{"compound": "tungsten substituted for aluminum at the symmetrical Σ11 (113)[1-10] tilt boundary in Al3Sc with the L1_2 structure", "system": "A = 1.11 nm² per solute", "method": "RPBE", "remark": "not checked against measurements", "minimum segregation energy over all sites, relative to a substitutional site in bulk Al3Sc (negative if bound) [eV]": -0.05}